compound & system & method & length of the bond between Hf and the carboxyl O of the ligand [Å] & Hf–N(ring) distance [Å] & shortest Hf–O(hydroxide) distance [Å] & d_max(Hf–OH) [Å] \\
\hline
[Hf(C6H4NO2)(OH)5]²⁻ in aqueous solution & pentagonal bipyramidal, singlet, ligand bound by 1 carboxyl O and 1 ring N; ligand, in any protonation state: picolinate & B3LYP-D4/C-PCM with no outer waters & 2.318 & 2.545 & 2.098 & 2.138 \\